DFT results

triclinic C20H20Cl2N4PtS4 (space group P-1); r2SCAN+rVV10; 24 component of the elastic stiffness tensor in Voigt notation: -1.7 GPa; 25 component of the elastic stiffness tensor in Voigt notation: -0.2 GPa; 26 component of the elastic stiffness tensor in Voigt notation: -2.5 GPa; 34 component of the elastic stiffness tensor in Voigt notation: 0.4 GPa; 35 component of the elastic stiffness tensor in Voigt notation: -0.9 GPa; 36 component of the elastic stiffness tensor in Voigt notation: -0.8 GPa
hP16-WB3; r2SCAN meta-GGA (remark: metallic, and in good metals electrons carry most of the heat); K/μ: 1.18; longitudinal elastic wave velocity (v_l): 8.06 km s⁻¹; shear-wave speed c_s: 5.09 km s⁻¹; mean sound velocity v_m: 5.60 km s⁻¹; Debye temperature T_D: 797 K; minimum lattice contribution to the thermal conductivity: 2.3 W/(m·K)
Sn3(PO4)2 (space group P21/c); r2SCAN meta-GGA; valence-band separation E_v1 − E_v2: 0.00 eV
monoclinic Y6AgS5 (space group C2/m); r2SCAN meta-GGA; volume: 21.9 Å³/atom
rhombohedral Ba6Sr8Ca (space group R-3); r2SCAN meta-GGA; shear modulus μ: 5.0 GPa; Young's modulus E: 12.9 GPa; Poisson ratio (ν): 0.29; crystal density: 2.86 g cm⁻³; bulk modulus: 10.0 GPa; Ranganathan–Ostoja-Starzewski anisotropy index: 1.8
trigonal Sb2Br9 (space group P-3m1), antimony-121 Mössbauer spectra; r2SCAN+rVV10; δ_IS (Sb, rel. to InSb): 0.01 mm/s; Mössbauer quadrupole coupling of antimony: 0.06 mm/s; zz component of the Sb electric-field-gradient tensor in its principal axis system: -0.144 ×10²¹ V/m²; electric field gradient asymmetry η at the antimony nucleus: 0.00
TlCrGeSe3 (space group P21/m); r2SCAN+rVV10; m*_DOS (electrons): 1.2 m_0; effective density of states in the conduction band at 300 K: 3.4e+19 cm⁻³; E(next same-spin CB) − E(lowest CB): 0.00 eV; energy separation to the opposite-spin conduction band minimum: 0.71 eV; hole effective mass: 0.38 m_0; m_dh*: 0.94 m_0
Sr2BiH (space group P4/nmm); r2SCAN+rVV10; average Sr Bader charge: 1.38 e; average Bi Bader charge: -1.97 e; average H Bader charge: -0.79 e
hexagonal Ru12Zn2P7 (space group P-6), ruthenium-99 Mössbauer spectra; r2SCAN meta-GGA; average isomer shift relative to Ru metal: -0.51 mm/s
Ti2TaPd8 (space group C2/m); r2SCAN meta-GGA; average Ti Bader charge: 1.55 e; average Ta Bader charge: 1.59 e; average Pd Bader charge: -0.59 e
orthorhombic ZrAuZnGa (space group Pmmm); r2SCAN meta-GGA; imaginary part of the dielectric constant due to interband transitions at 3 eV: 15; imaginary part of the dielectric constant due to interband transitions at 5 eV: 12
rhombohedral Mg2Pt3In2 (space group R-3m); r2SCAN meta-GGA; real part ε_1 of the complex permittivity for 633 nm light: -8.4; imaginary permittivity ε″ at 633 nm: 17
tetragonal NbW4Cr (space group P4/mmm); r2SCAN meta-GGA; formation energy: 0.06 eV per atom
monoclinic Tl3PaV2S6 (space group C2/m); r2SCAN meta-GGA; largest sphere-integrated spin magnetic moment: 2.25 Bohr magnetons
orthorhombic InCr2V2Te8 (space group Imm2); r2SCAN+rVV10; theoretical energy gap including spin-orbit interaction: 0.00 eV
hexagonal Y10Ge3As3 (space group P-62m); r2SCAN meta-GGA; imaginary part of the dielectric constant due to interband transitions at 0.5 eV: 39; imaginary part of the dielectric constant due to interband transitions at 0.75 eV: 24; imaginary part of the dielectric constant due to interband transitions at 1 eV: 16; imaginary part of the dielectric constant due to interband transitions at 1.25 eV: 11; imaginary part of the dielectric constant due to interband transitions at 1.5 eV: 12; imaginary part of the dielectric constant due to interband transitions at 2 eV: 15
Rb2PdPu3O12 (space group R-3); r2SCAN+U; formation energy: -2.16 eV per atom
tetragonal Mg2SnS4 (space group P4122); r2SCAN meta-GGA; Mg–S nearest-neighbor distance: 2.44 angstrom; Sn–S nearest-neighbor distance: 2.51 angstrom
NaYMnWO6 (space group P21); HSE06 hybrid DFT; maximum absolute local magnetic moment on Mn (atomic-sphere integration): 4.17 Bohr magnetons
orthorhombic Ba3Zn2Al2 (space group Pbcm); r2SCAN meta-GGA; magnetic moment per atom: 0.04 μB/atom
Tl3Pu2TiSe6 (space group C2/m); r2SCAN+rVV10; occupation n_3d per Ti atom: 2.6; band center ε_3d − E_VBM of occupied Ti states: -2.11 eV; occupation n_4p per Se atom: 4.5; band center ε_4p − E_VBM of occupied Se states: -2.94 eV
monoclinic La3Ir2Si4 (space group C2/m); r2SCAN meta-GGA; imaginary part of the dielectric constant due to interband transitions at 0.5 eV: 43; imaginary part of the dielectric constant due to interband transitions at 0.75 eV: 31; imaginary part of the dielectric constant due to interband transitions at 1 eV: 26; imaginary part of the dielectric constant due to interband transitions at 1.25 eV: 25; imaginary part of the dielectric constant due to interband transitions at 1.5 eV: 23; imaginary part of the dielectric constant due to interband transitions at 2 eV: 18
orthorhombic CaAu5In2 (space group Immm); r2SCAN meta-GGA; formation energy: -0.40 eV per atom
KTlF2 (space group P21/m); r2SCAN + SOC; valence-band spin-splitting energy: 0.00 meV; valence-band spin-splitting strength α_v: 0.00 eV Å; spin splitting of the conduction band: 0.00 meV; conduction-band spin-splitting coefficient α: 0.00 eV Å
FrCeCl5 (space group Immm); HSE06 hybrid DFT; theoretical band gap: 2.95 eV
monoclinic YbAg3P2S8 (space group C2/c); r2SCAN meta-GGA; occupation n_3p per S atom: 4.6; sulfur 3p band centre (filled states only, Fermi level at zero): -2.90 eV
rhombohedral NiPS3 (space group R-3); HSE06 hybrid DFT; theoretical minimum direct band gap: 3.05 eV; vs measured: NiPS3 (monoclinic, C2/m): optical gap = 1.6 eV
Sr3Au2Al4 (space group C2/m); r2SCAN meta-GGA; electronic density of states at the Fermi level N(E_F): 0.48 per eV per atom
tetragonal Sr2PdIn7 (space group P-4m2); r2SCAN meta-GGA; plasma energy ħω_p: 4.41 eV; Fermi velocity v_F (rms): 7.82 ×10⁵ m/s; figure of merit ρ_0λ: 20.7 ×10⁻¹⁶ Ω m²; lowest plasma frequency ω_p: 3.29 eV; ħω_p (max): 4.88 eV; best-axis ρλ: 17.3 ×10⁻¹⁶ Ω m²
rhombohedral RbTlAl2Br8 (space group R-3); r2SCAN+rVV10; hole eff. mass (ab plane): 2.1 m_0; hole effective mass along the c axis: 7.2 m_0
tetragonal Ni2AgGa (space group P4/mmm); r2SCAN meta-GGA; unscreened plasma energy of the conduction electrons: 3.64 eV; smallest principal value of unscreened ħω_p: 3.13 eV; ħω of the lowest plasmon: 11.94 eV; LSPR quality factor −ε′/ε″ (λ = 633 nm): 0.41; solar absorptance α_s (opaque): 37 %; T_vis of a 10 nm film: 29 %
Ba2Zn3GaGe4 (space group P-4m2); r2SCAN meta-GGA (remark: metallic, and in good metals electrons carry most of the heat); K/μ: 1.59; longitudinal elastic wave velocity (v_l): 4.17 km s⁻¹; shear-wave speed c_s: 2.44 km s⁻¹; mean sound velocity v_m: 2.70 km s⁻¹; Debye temperature T_D: 288 K; minimum lattice contribution to the thermal conductivity: 0.64 W/(m·K)